First-principles data

Task: estimate the DFT-LDA result for SnTe3 (P4/mmm) (remark: doubtful).
Answer: density of states within about 0.2 eV of the Fermi level 0.513 states/eV per atom and mean Fermi velocity 9.468 10⁵ m/s

Q: What does r2SCAN meta-GGA give for B2 MgLa (Pm-3m)?
A: The density of states within about 0.2 eV of the Fermi level is 1.017 states/eV per atom, the mean Fermi velocity is 3.465 10⁵ m/s, the shear modulus (Hill average) is 20.48 GPa, the Young's modulus (Hill average) is 51.22 GPa, the elastic constant C11 is 45.14 GPa and the elastic constant C12 is 28.76 GPa.

Task: estimate the DFT (PBEsol) result for Y4SeTe5 (C2/m) (on the lattice of Y4STe5).
Answer: density of states within about 0.2 eV of the Fermi level 0.190 states/eV per atom, shear modulus (Hill average) 20.76 GPa, Young's modulus (Hill average) 52.89 GPa, Poisson's ratio (Hill average) 0.274, longitudinal speed of sound in a polycrystal 3.410 km/s and transverse speed of sound in a polycrystal 1.904 km/s

Q: What does HSE06 hybrid DFT give for TbMn4Au (F-43m) (remark: not the ground state)?
A: The density of states within about 0.2 eV of the Fermi level is 0.309 states/eV per atom, the spin polarisation near the Fermi level is -1.86 % and the largest spin moment on one atom is 5.807 μB.